(101) face of α-cristobalite (SiO₂) bearing 4.9 OCH₃ groups per square nanometer, reaction Mo(CO)6 → Mo(CO)5* + CO, slab cell with a surface area of 1.63 nm² | optB88-vdW//r²SCAN+rVV10 (remark: r2SCAN+rVV10 missed its lab check on barriers; a lower, reacted state exists) | activation barrier from the adsorbed state: 1.34 eV
hydroxylated monoclinic HfO2(-111), with 2.3 terminal OH and 2.3 bridging OH per nm², reaction Ru(EtCp)2 → Ru(EtCp)* + EtCp* (Ru(EtCp)2 = bis(ethylcyclopentadienyl)ruthenium), 1.31 nm² cell | r²SCAN+rVV10 (remark: this method missed its lab check on barriers) | activation barrier from the adsorbed state: 2.67 eV | saddle-point energy relative to the isolated reactants: 1.52 eV
clean Rh(111), reaction RuO4 → RuO3* + O*, slab cell with a surface area of 0.99 nm² | optB88-vdW//r²SCAN+rVV10 (remark: r2SCAN+rVV10 missed its lab check on barriers; a bond of the adsorbed molecule is much longer than in the gas; a higher saddle may lie on the way; a lower path may exist; its electronic state is in doubt; r2SCAN+rVV10's magnetism here may be an artefact) | activation barrier from the adsorbed state: 0.02 eV
Ge(100)-(2×1), with one H on each dimer atom, reaction Ge-H* + Si2H6 → Ge-SiH3* + SiH4, 1.28 nm² cell | rev-vdW-DF2//r²SCAN+rVV10 (remark: r2SCAN+rVV10 missed its lab check on barriers; other bonds change too) | activation barrier from the adsorbed state: 1.79 eV | saddle-point energy relative to the isolated reactants: 1.44 eV
bare (100) face of TiN, reaction C4H3S* + H2 → thiophene + H* at a full inhibitor layer of thiophene (bound by thiophene → C4H3S* + ½ H2; 3.9 per nm²), slab cell with a surface area of 1.78 nm² | r²SCAN+rVV10 (remark: this method missed its lab check on layers' densities and losses) | activation barrier from the adsorbed state: 0.64 eV | saddle-point energy relative to the isolated reactants: 0.41 eV | reaction energy from the separated reactants to the adsorbed products: -0.23 eV
model ruthenium native oxide, disordered RuO₂ on Ru(0001), OH density 3.8 per nm², reaction O-H* + Ru(EtCp)2 → O-Ru(EtCp)* + EtCpH (Ru(EtCp)2 = bis(ethylcyclopentadienyl)ruthenium), slab cell with a surface area of 1.57 nm² | optB88-vdW//r²SCAN+rVV10 (remark: r2SCAN+rVV10 missed its lab check on barriers; a lower path may exist; its electronic state is in doubt; one patch of a glass that a learned potential made) | activation barrier from the adsorbed state: 1.40 eV | saddle-point energy relative to the isolated reactants: 0.09 eV
amorphous Al₂O₃ surface bearing 7.2 OH groups per nm², reaction C11H19O2* + H2 → Hthd + H* at a full inhibitor layer of 2,2,6,6-tetramethyl-3,5-heptanedione (enol) (bound by Hthd + OH* → C11H19O2* + H2O; 1.8 per nm²), slab cell with a surface area of 1.11 nm² | r²SCAN+rVV10 (remark: this method missed its lab check on layers' densities and losses; a higher saddle may lie on the way; crowded by its periodic images; one patch of a glass that a learned potential made; the slab has a lower form) | activation barrier from the adsorbed state: 1.92 eV | saddle-point energy relative to the isolated reactants: 1.81 eV
bare cubic TaN(100), distorted, reaction Ru(C6H6)(chd) → C12H13Ru* + H* (by C-H scission, on the surface's metal atoms; Ru(C6H6)(chd) = (benzene)(1,3-cyclohexadiene)ruthenium), slab cell with a surface area of 1.54 nm² | optB88-vdW//r²SCAN+rVV10 (remark: r2SCAN+rVV10 missed its lab check on barriers; a higher saddle may lie on the way; a lower path may exist; a structure isn't fully relaxed; crowded by its periodic images; its electronic state is in doubt; the adsorbed molecule has a nearly broken bond; the ideal slab's distortion is peculiar to this cell) | activation barrier from the adsorbed state: 1.48 eV
hydroxylated monoclinic ZrO2(-111), with 4.5 bridging OH per nm², carrying the product of O-H* + MoO2(acac)2 → O-MoO2(acac)* + Hacac, reaction MoO2(acac)* + H2 → MoHO2* + Hacac, slab cell with a surface area of 1.33 nm² | rev-vdW-DF2//r²SCAN+rVV10 (remark: not checked against measurements) | activation barrier from the adsorbed state: 1.45 eV | saddle-point energy relative to the isolated reactants: 1.31 eV | reaction energy from the separated reactants to the adsorbed products: 0.77 eV | energy of the separated products relative to the separated reactants: 1.46 eV | desorption energy E_des of the gas-phase product: 0.69 eV
bare Ru(0001), reaction [C5H14NSi]* + Ta(NtBu)(NMe2)3 → NMe2* + [C5H14NSi]Ta(NtBu)(NMe2)2* (Ta(NtBu)(NMe2)3 = (tert-butylimido)tris(dimethylamido)tantalum) at a full inhibitor layer of (dimethylamino)trimethylsilane (bound by SiMe3(NMe2) → SiC5H14N* + ½ H2; 1.9 per nm²), 1.57 nm² cell | rev-vdW-DF2//r²SCAN+rVV10 (remark: not checked against measurements; from a constrained structure, not a true saddle) | activation barrier from the adsorbed state: 3.32 eV
amorphous Ta2O5 with 4.7 OH per nm², carrying the product of O-H* + MoCp2H2 → O-MoH(C5H5)2* + H2, reaction MoH(C5H5)2* + H2 → MoH2(C5H5)2* + H* (with that H on an atom that held the fragment, and then MoC10H12 leaves to the gas), 1.27 nm² cell | rev-vdW-DF2//r²SCAN+rVV10 (remark: not checked against measurements; a lower path may exist; one patch of a glass that a learned potential made; the precursor's own reaction is doubtful; the slab has a lower form) | activation barrier from the adsorbed state: 1.15 eV | saddle-point energy relative to the isolated reactants: 1.09 eV
H/Si(110) (1 H on each first-layer Si), reaction Si-H* + MoOCl4 → Si-(MoOCl4·H)*, slab cell with a surface area of 1.25 nm² | r²SCAN+rVV10 (remark: this method missed its lab check on barriers; an electron probably moves on adsorption; the path was followed in a higher electronic state) | activation barrier from the adsorbed state: 1.20 eV
amorphous WO₃ with an OH density of 4.1 nm⁻², as a model of native W oxide, reaction C6H11O* + H* → C6H12O at a full inhibitor layer of 3-hexyne (bound by hexyne + H* → C6H11*; 2.7 per nm²), slab cell with a surface area of 1.46 nm² | optB88-vdW//r²SCAN+rVV10 (remark: r2SCAN+rVV10 missed its lab check on layers' densities and losses; one patch of a glass that a learned potential made) | E_a: 1.76 eV | E_rxn, adsorbed final state: 0.49 eV | energy of reaction to the separated products: 2.20 eV | desorption energy E_des of the gas-phase product: 1.71 eV
(0001)-oriented 4H-SiC whose topmost Si atoms each carry one OH, reaction O-H* + HfCp(NMe2)3 → O-Hf(NMe2)3* + CpH (HfCp(NMe2)3 = (cyclopentadienyl)tris(dimethylamido)hafnium), slab cell with a surface area of 0.98 nm² | r²SCAN+rVV10 (remark: this method missed its lab check on barriers; on the hexagonally stacked one of this polytype's two terraces; the saddle may be that of another motion) | activation barrier from the adsorbed state: 1.96 eV | saddle-point energy relative to the isolated reactants: 1.19 eV
β-Si3N4(0001) with 6.0 OH and 6.0 NH per nm², carrying the product of O-H* + Ru(acac)2(CO)2 → O-Ru(acac)(CO)2* + Hacac, reaction Ru(acac)(CO)2* + H2 → RuH(CO)2* + Hacac, slab cell with a surface area of 1.50 nm² | ωB97M-V//r²SCAN+rVV10 (remark: not checked against measurements; the precursor's own reaction is doubtful; the slab has a lower form) | activation barrier from the adsorbed state: 0.92 eV | saddle-point energy relative to the isolated reactants: 0.52 eV | reaction energy from the separated reactants to the adsorbed products: -0.55 eV | energy of the separated products relative to the separated reactants: 0.72 eV | desorption energy E_des of the gas-phase product: 1.28 eV
bare Mo(110), reaction [C4H9O3P]H* + MoF6 → [C4H9O3P]MoF5* + HF at a full inhibitor layer of butylphosphonic acid (bound by BuPO3H2 → PC4H10O3* + ½ H2; 5.9 per nm²), 1.54 nm² cell | r²SCAN+rVV10 (remark: not checked against measurements; from a constrained structure, not a true saddle; its electronic state is in doubt; the adsorbed precursor is ionized, so this holds only at about one per cell) | activation barrier from the adsorbed state: 4.32 eV
clean W(110), reaction C4H9S* + H2O → BuSH + OH* at a full inhibitor layer of butanethiol (bound by BuSH → C4H9S* + ½ H2; 6.1 per nm²), slab cell with a surface area of 1.48 nm² | rev-vdW-DF2//r²SCAN+rVV10 (remark: r2SCAN+rVV10 missed its lab check on layers' densities and losses; includes a rearrangement of the surface) | activation barrier from the adsorbed state: 0.44 eV
clean Ta(110), reaction SiMe3(NMe2) → C5H14NSi* + H* (by C-H scission; SiMe3(NMe2) = (dimethylamino)trimethylsilane), slab cell with a surface area of 1.23 nm² | RPBE//r²SCAN+rVV10 (remark: r2SCAN+rVV10 missed its lab check on barriers) | activation barrier from the adsorbed state: 0.63 eV | saddle-point energy relative to the isolated reactants: 1.01 eV
amorphous MoO3 with 4.1 OH per nm² (a model of molybdenum's native oxide), reaction MoCl5 → MoCl4* + Cl* at a full inhibitor layer of bis(dimethylamino)dimethylsilane (bound by SiMe2(NMe2)2 + H* → SiC4H12N* + C2H7N; 2.0 per nm²), 1.46 nm² cell | r²SCAN+rVV10 (remark: not checked against measurements; a structure isn't fully relaxed; an unconfirmed saddle; one patch of a glass that a learned potential made) | activation barrier from the adsorbed state: 0.03 eV
bare Co(0001), reaction C2H3O2* + H2 → AcOH + H* at a full inhibitor layer of acetic acid (bound by AcOH → C2H3O2* + ½ H2; 6.8 per nm²), 1.47 nm² cell | rev-vdW-DF2//r²SCAN+rVV10 (remark: r2SCAN+rVV10 missed its lab check on layers' densities and losses; includes a rearrangement of the surface) | activation barrier from the adsorbed state: 0.22 eV
GaN(0001), with OH on three in four of the top Ga atoms and H2O on the rest, reaction O-H* + MoO2Cl2 → O-MoOCl2(OH)*, 1.05 nm² cell | ωB97M-V//r²SCAN+rVV10 (remark: r2SCAN+rVV10 missed its lab check on barriers; includes a rearrangement of the surface; other bonds change too; the polar slab has an unscreened field; the slab has a lower form) | activation barrier from the adsorbed state: 0.88 eV
AlN(0001) (3 NH₂ + 1 NH₃ on every four surface Al atoms) with the surface product of N-H* + MoOF₄ → N-MoOF₃* + HF, reaction MoOF3* + H2 → MoHF3(OH)*, slab cell with a surface area of 1.00 nm² | optB88-vdW//r²SCAN+rVV10 (remark: not checked against measurements; the adsorbed and transition states count from slightly different forms of the surface; the polar slab has an unscreened field; the precursor's own reaction is doubtful; the reference surface relaxed to a lower form) | activation barrier from the adsorbed state: 1.85 eV
bare C54-TiSi2(001), reaction C6H9* + H2O → hexyne + OH* at a full inhibitor layer of 3-hexyne (bound by hexyne → C6H9* + H*; 2.6 per nm²), 1.57 nm² cell | rev-vdW-DF2//r²SCAN+rVV10 (remark: r2SCAN+rVV10 missed its lab check on layers' densities and losses; the slab has a lower form) | activation barrier from the adsorbed state: 0.29 eV | saddle-point energy relative to the isolated reactants: 0.07 eV | maximum barrier from a local minimum on the reaction path: 0.73 eV | reaction energy from the separated reactants to the adsorbed products: -0.63 eV | energy of the separated products relative to the separated reactants: 0.95 eV | annealed-surface reaction energy, separated reactants to separated products: 0.67 eV
Si₀.₅Ge₀.₅(100) with OH on each dimer's Si and H on its Ge, on alternate sides of the row, reaction Ru(tmm)(CO)3 → Ru(tmm)(CO)2* + CO (Ru(tmm)(CO)3 = tricarbonyl(trimethylenemethane)ruthenium), slab cell with a surface area of 1.22 nm² | HSE06-D3(BJ)//r²SCAN+rVV10 (remark: r2SCAN+rVV10 missed its lab check on barriers; one random arrangement of the alloy) | activation barrier from the adsorbed state: 1.72 eV | saddle-point energy relative to the isolated reactants: 1.04 eV